Q: What does r2SCAN give for SrLaRu (Cmcm)?
A: The formation energy is 0.0 eV/atom.